Calculated properties

Task: estimate the r2SCAN result for a Ga atom (bonded to 4 O; 2.72 Å from the defect) at interstitial H (charge +1; as a hydroxyl; nearest metals Ga at 2.7 Å, Ga at 2.7 Å, In at 2.8 Å, In at 2.8 Å and In at 3.0 Å) in amorphous multicomponent oxide with In, Ga and Zn cations in a mole ratio of 4:1:1 (remark: such values missed their lab check; a learned potential made the glass).
Answer: nuclear quadrupole coupling constant C_Q of ⁷¹Ga 16.1 MHz and quadrupolar asymmetry parameter η_Q 0.58

Task: estimate the RPBE on rescaled rev-vdW-DF2 geometries result for the Ir(211) step surface with an atomic F adlayer (9.6 F/nm²) (remark: the same calculation in rev-vdW-DF2 missed its lab check on pure metals).
Answer: reaction energy per F atom for HF(g) → F* + ½ H2(g), negative if exothermic 0.31 eV

Task: estimate the PW6B95-D3(BJ)//ωB97X-D3(BJ) result for the gas-phase ligand exchange TiF4 + SnCl4 → TiClF3 + SnCl3F (remark: not checked against measurements).
Answer: TS enthalpy at 298 K relative to separated reactants (singlet pathway, step 1 of 2) 27.3 kJ mol⁻¹

Task: estimate the HSE06 result for a Be substitutional on Al paired with a Sc substitutional on Al in AlN (charge +1, spin 1, about C1 symmetry, nucleus: N with 1 Be at 1.71 Å, 2 Al at 1.94 to 1.97 Å and 1 Sc at 2.14 Å, 3.23 Å from the atom with the most spin).
Answer: smallest-magnitude principal value of the ¹⁴N hyperfine tensor -2.25 MHz, ¹⁴N principal hyperfine coupling constant (middle by magnitude) -3.94 MHz, largest-magnitude principal component of the nitrogen-14 hyperfine interaction 44.1 MHz and part of the ¹⁴N hyperfine constant a_iso due to core-electron spin polarization -16.4 MHz

Task: estimate the HSE06 (partly with r²SCAN force constants) + T-matrix and Boltzmann transport result for H on N's site in β-Si3N4 in P63/m (2c (on the threefold axis) N site, charge -2, H relaxed off the site, like an interstitial beside a vacancy, no free-carrier scattering, averaged over directions) (remark: the same calculation in r2SCAN missed its lab check on dopants that give free carriers; the defect's scattering is probably a little low; this method makes the pure crystal's conductivity far too high; rough, as an atom is too loosely held to be harmonic).
Answer: k_L (300 K, defect conc. 1e17 cm⁻³) 204 W m-1 K-1, κ_lat(300 K) at a defect concentration of 1×10¹⁸ cm⁻³ 201 W m-1 K-1, κ_L at room temperature with 1 × 10¹⁹ defects/cm³ 175 W m-1 K-1, lattice contribution to the thermal conductivity at room temperature with 1 × 10²⁰ defects per cm³ 94.8 W m-1 K-1 and κ_ph (T = 300 K, n_def = 1 × 10²¹ cm⁻³) 33.8 W m-1 K-1

Task: estimate the HSE06 result for F on O's site next to Y on Hf's site in HfZrO4 in Pc (polar orthorhombic phase, Hf and Zr in alternate (001) planes, charge +1, spin 1/2, on the O site with 2 Hf and 1 Zr at a mean 2.11 Å, about C1 symmetry, nucleus: O with 2 Zr at 2.05 to 2.35 Å, 1 Hf at 2.14 Å and 1 O at 2.35 Å, 2.35 Å from the atom with the most spin) (remark: a lower, rearranged state exists).
Answer: ¹⁷O principal hyperfine coupling constant (smallest in magnitude) 10.6 MHz, oxygen-17 hyperfine interaction tensor eigenvalue with the middle absolute value 11.7 MHz, principal component of A(¹⁷O) with the largest absolute value -142 MHz and core spin-polarisation contribution to A_iso(¹⁷O) 44.0 MHz

Task: estimate the HSE06-D3(BJ)//r²SCAN+rVV10 with a ωB97M-V cluster correction result for the etch step (*NH)SiF(CH3)2 + HCl(g) → *NH2 + SiClF(CH3)2(g) (HCl breaking the last Si-N back bond) on hydroxylated (101) face of α-cristobalite (SiO2) bearing 4.9 Q³ silanols per nm² (computational cell spanning 1.63 nm² in the surface plane) (remark: not checked against measurements).
Answer: ΔE (separated reactants → separated products) 0.02 eV, energy of the adsorbed products relative to the separated reactants -0.49 eV and desorption energy of the gas-phase product 0.50 eV

Q: What does ωB97M-V/SMD//B3LYP-D4 give for the second intermediate in the aqueous cleavage of the Si-Ge bond of SiF3-Ge(GeH3)3 (a cluster model of SiGe) by water (3 further explicit waters, in pure water, associative path; at this point: with the bond broken and a new group on the center)?
A: The charge of the central Si in Knizia's intrinsic atomic orbital scheme is 2.13 e, the IAO charge on the leaving Ge is -0.41 e and the WBI(Si–O, new bond) is 0.84.

Q: What does r²SCAN ΔSCF on r²SCAN+rVV10 geometries give for a C atom (bonded to H, O and 2 C) of intact adsorbed iPrOH on hydroxylated hexagonal La2O3(0001) with a surface OH concentration of 10.0 × 10¹⁴ cm⁻² (θ = 0.83 nm⁻²) (remark: not checked against measurements; one of several forms of this termination; the surface is metastable, as it has a lower form)?
A: The initial-state part of the C 1s shift (relative to C bonded to H, O and 2 C in gaseous iPrOH) is -0.17 eV.

Task: estimate the r2SCAN result for carbon at an interstitial site near the interface of nitrided SiO2 with the polar basal faces of 4H-SiC (0.6 Å into the amorphous SiO2 from interface 2, the C face, (000-1), of 4H-SiC against nitrided SiO2, bonded to 2 C at charge +2, bonded to 1 C + 3 Si at charge -2) (remark: one site in one model; one charge is only metastable; includes a wider rearrangement of the stack; its rebonding leaves an atom further out short of a bond; the defect moves or rebonds away from this site; not converged with the cell's size; its depth differs with its charge; the same calculation in HSE06 missed its lab check).
Answer: thermodynamic charge-state transition energy (0/-1) measured from the valence band top of 4H-SiC 3.47 eV

Q: What does HSE06 ΔSCF on r²SCAN+rVV10 geometries give for a B atom (bonded to 3 Cl, and to O of the surface) of intact adsorbed BCl3 on hydroxyl-covered monoclinic HfO2(001) with a bridging OH density of 7.6 × 10¹⁴ cm⁻² (θ = 0.95 nm⁻²) (remark: not checked against measurements)?
A: The B 1s chemical shift referenced to the boron atom bonded to 3 Cl in the free BCl3 molecule is -2.03 eV.

Q: What does PBEsol give for a single Mn adatom at a B step (with a triangular microfacet) of Pd(111) (remark: the same calculation in r2SCAN+rVV10 missed its lab check on barriers)?
A: The terrace hopping barrier, upper terrace is 0.108 eV, the barrier to adatom hopping along the ascending step edge, on the lower terrace side is 0.327 eV, the energy barrier for an adatom at the upper step edge to hop down to the lower terrace is 0.705 eV, the ES barrier for descent by hopping, E_saddle(step) − E_saddle(terrace) is 0.659 eV, the E_ex for descent of the step (from the upper edge) is 0.231 eV and the Ehrlich-Schwoebel (ES) barrier, exchange mechanism, as descent saddle minus terrace saddle is 0.185 eV.

Q: What does r2SCAN give for a Mo substitutional on W paired with a H interstitial in 2H-WSe2 in P6_3/mmc, hexagonal (2H polytype, at the measured lattice, charge +1, Cs symmetry, local vibrational mode: the highest of 3 found about its light atoms)?
A: The kinetic energy distribution (KED) fraction for the H atom in the defect is 1 and the angle of the mode eigenvector to the crystallographic c axis at the defect's hydrogen atom is 90 °.

Q: What does RPBE on r²SCAN+rVV10 geometries give for GaS monolayer, free-standing, with one top-side S point vacancy and one Cs atom (remark: not checked against measurements)?
A: The through-sheet diffusion barrier from above, starting at the landing site is 5.17 eV and the penetration barrier from below, relative to the landing site is 5.19 eV.

Task: estimate the HSE06+D3(BJ)//r²SCAN+rVV10 result for Ni_4 on single-layer MoTe2 (adsorption only, no surface reaction) (remark: the same calculation in r2SCAN+rVV10 missed its lab check; an atom lies within the surface; rests on an intact structure that is metastable against reacting with the surface; the flat form isn't level).
Answer: heaped or upright minus flat-lying energy difference 1.18 eV

Task: estimate the LC-ωPBE-D3(BJ)/SMD//B3LYP-D4 with no outer waters result for the aqueous conversion of [Ta(HPO4)(H2PO4)(OH)3]⁻ (distorted octahedral, singlet, ligand bound by 3 phosphoryl O, protonated at phosphoryl O ×3) to [Ta(H2PO4)2(OH)4]⁻ (octahedral, singlet, ligand bound by 2 phosphoryl O, protonated at phosphoryl O ×4) (balanced by liquid water; ligand, in any protonation state: phosphate) (remark: not checked against measurements).
Answer: standard Gibbs energy change (ΔG°, 25 °C) 18.1 kJ mol⁻¹

Task: estimate the r2SCAN result for He bound to the Co vacancy in cubic CoSi in P2_13, cubic (He coordinated by 7 Si and 6 Co).
Answer: Bader charge on He -0.13 e and volume of the He atom's Bader basin 4.3 Å^3

Q: What does HSE06 (partly with r²SCAN force constants) + T-matrix and Boltzmann transport give for a F substitutional on P in zincblende BP (charge state -1, 1 unpaired electron, off-center F, free-carrier scattering neglected, defect concentration 1×10²⁰ cm⁻³, T = 300 K, RTA) (remark: the same calculation in r2SCAN missed its lab check on dopants that give free carriers; leaves out scattering by the defect's spin or reorientation; from a small supercell, whose images affect the defect strongly)?
A: The frequency below which phonons carry 50% of the heat is 2.9 THz and the phonon mean free path Λ corresponding to a normalized cumulative thermal conductivity of 50% is 870 nm.

Task: estimate the DD-RSH-CAM result for Mn on Al's site in luzonite Ga3AlAs4 in P-43m (an ordered alloy) (remark: not converged with the cell's size; less sure for a partly filled d or f shell; this method missed its lab check).
Answer: (0/-) charge transition level above the VBM 0.00 eV and (0/-) charge transition level below the CBM 1.89 eV

Task: estimate the r2SCAN result for a Mo substitutional on Cd in CdTe (net spin moment: 3 μB for charge +1, 4 μB for charge 0) (remark: from an extrapolated curve; such barriers missed their lab check, and real ones can be far lower).
Answer: ΔE_b for electron capture, q = +1 (classical, from potential energy curves along the configuration coordinate) 0.01 eV and classical hole-capture energy barrier from the crossing of the configuration-coordinate curves, initial charge 0 0.26 eV

Task: estimate the LDA result for perovskite-type PbTiO3 (film, (111) orientation, +2% biaxial strain, space group No. 8 (Cm), pseudocubic axes a ≤ b ≤ c, monodomain, T = 0 K, strain clamped) (remark: the same calculation in r2SCAN+rVV10 missed its lab check; the cell is polar, so this may be a frozen ferroelectric's response).
Answer: cross-plane relative permittivity ε_r from the D–E chord between ±1 MV/cm 194, P_ind normal to the film (E = 1 MV/cm, stiffer sense) 14.88 μC/cm2 and energy-storage density W at 1 MV/cm normal to the film in the stiffer sense 7.15 J/cm³

Q: What does rev-vdW-DF2 give for an ordered monolayer of the amine C18H39N (R-NH2 → RNH2*, R = octadecyl) on uncovered (110) surface of GeO2 with the rutile structure (3.74 molecules/nm², 2 per cell) (remark: this kind of calculation missed its lab check; sensitive to the slab's thickness; such changes were mostly too negative)?
A: The work function shift ΔΦ on coating (vacuum-level step, excluding band bending) is -3.24 eV.

Q: What does r²SCAN+rVV10 give for the reaction Y(HCOO)2* + F* → Y vacancy + YF(HCOO)2(g) at a top Y atom (originally bonded to 3 O and 3 F) on fluorinated (111) surface of cubic bixbyite Y2O3, 3.1 F atoms/nm² (simulation cell with a 1.94 nm² cross-section parallel to the surface) (remark: not checked against measurements; a state may be metastable)?
A: The desorption energy of the etching product is 7.80 eV.

Q: What does ωB97X-D3(BJ) give for gaseous Ti(CH3CH2O)I3?
A: The dipole moment is 3.87 D.

Task: estimate the ωB97M-V//r²SCAN+rVV10 result for the reaction Mn* + 2 Cl* + 2 H(Me2amd)(g) → Mn vacancy + Mn(Me2amd)2(g) + 2 HCl(g) (Me2amd = N,N'-dimethylacetamidinate) at a top Mn atom (originally bonded to 5 Cl) on MnCl2(10-14) (1.58 nm² cell) (remark: r2SCAN+rVV10 missed its lab check on which materials etch).
Answer: net reaction energy per atom removed 4.13 eV

Task: estimate the PBEsol (partly with r²SCAN force constants) + T-matrix and Boltzmann transport result for a Ca substitutional on Zn in rhombohedral ZnInGaO4 in R3m, rhombohedral (modeled as ordered, uncharged defects at 1E20/cm³) (remark: the same calculation in r2SCAN missed its lab check; the real, disordered material conducts heat much less well).
Answer: mean phonon-defect scattering rate at 1.5 THz (mass perturbation only) 0.085 ns⁻¹ and mean phonon-defect scattering rate at 2 THz (mass perturbation only) 0.33 ns⁻¹

Q: What does r²SCAN-D4/SMD//B3LYP-D4 give for Si-Ge bond breaking by HF2⁻(aq) in SiGe modeled as a Si(OH)3-Ge(SiH3)3 cluster (3 additional explicit water molecules, 1 M etchant, associative mechanism) (remark: this method missed its lab check; ωB97M-V's barriers for Ge and SiGe are far above those from measured etch rates)?
A: The Gibbs free energy barrier at 25 °C (largest rise from the reactants or any preceding minimum) is 38.5 kJ mol⁻¹ and the lg(k/s⁻¹) per bond from Eyring theory at 25 °C and c(etchant) = 1 mol/L is 6.1.

Task: estimate the PBEsol result for Sn cluster with 2 atoms on a free-standing MoS2 single layer containing V_S at one in 16 top S sites (minimum-energy configuration found, non-reacted with the surface) (remark: the same calculation in r2SCAN+rVV10 missed its lab check; the program warned about an electronic state; the flat form isn't level).
Answer: per-atom atomization energy of the supported cluster, to free atoms and the bare surface 3.40 eV

Task: estimate the DD-RSH-CAM result for a Be substitutional on Al in YAG (Y3Al5O12) (24d Wyckoff site with 4 oxygen neighbors, average site–O distance 1.77 Å) (remark: this method missed its lab check).
Answer: most positive stable charge state 3 e and lowest stable net charge -1 e

Task: estimate the r²SCAN+rVV10 result for polar orthorhombic ZrO2 (S.G. 29, Pca21), 3.12% O site vacancies, uncompensated (film normal (001), +2% biaxial strain, Zr32O62 supercell, collective polarization reversal through Pbcm (No. 57), oxygen crossing the cation planes) (remark: not checked against measurements).
Answer: polarization reversal barrier 106.6 meV per formula unit, energy of the polarization-reversed state with respect to the starting state, for a fixed dopant arrangement 2.0 meV per formula unit and P_s along c (ΔP/2) 66.7 μC/cm2

Task: estimate the PBEsol on rescaled r²SCAN geometries result for an unsupported 1.19-nm-thick nanosheet with (101) faces, made of tetragonal MoSi2 in I4/mmm, tetragonal (slab of 12 atomic layers cleaved to leave Si 0.99 Å above the underlying Mo plane on each face, upper face carrying an ordered array of 7.4 Cl adatoms per nm²).
Answer: density of states at the Fermi energy per conductor atom 0.249 states/(eV atom)

Q: What does r²SCAN+rVV10 give for an O atom (in C2H5O; bonded to C, and to 3 Ti of the surface) of reacted EtOH (split into C2H5O (on Ti) and H (on Ti)) on pristine Ti(0001) (θ = 0.84 nm⁻²) (remark: other products may be lower)?
A: The d(O–C) is 1.45 angstrom, the minimum adsorbate–substrate bond length d(O–Ti) is 1.99 angstrom, the max. O-Ti bond length (adsorbate-substrate) is 2.14 angstrom and the perpendicular height above the outermost heavy atom of the adsorbate-free substrate is 1.3 angstrom.